First-principles data

dissociation of adsorbed HCOOH into adsorbed HCOO and H on PF3-precovered Ir(111) (2.9 PF3 per nm²), surface cell area 1.03 nm² by harmonic transition-state theory on optB88-vdW//rev-vdW-DF2 (remark: the same calculation in rev-vdW-DF2 missed its lab check on clean surfaces' barriers) → log10 of the forward rate constant in s⁻¹ (200 °C) 10.0, log10 of the forward rate constant in s⁻¹ (300 °C) 10.5, log10 of the forward rate constant in s⁻¹ (400 °C) 10.9, log10 of the backward rate constant in s⁻¹ (300 °C, per site at unit coverages) 5.5
elementary step CHCHCCH* + * → CHCCHC* + H* on Rh(100) by harmonic transition-state theory on optB88-vdW//rev-vdW-DF2 (remark: the same calculation in rev-vdW-DF2 missed its lab check on barriers) → log10 of the forward rate constant in s⁻¹ (200 °C) 6.0, log10 of the forward rate constant in s⁻¹ (300 °C) 7.3, log10 of the forward rate constant in s⁻¹ (400 °C) 8.2, log10 of the backward rate constant in s⁻¹ (300 °C, per site at unit coverages) 7.5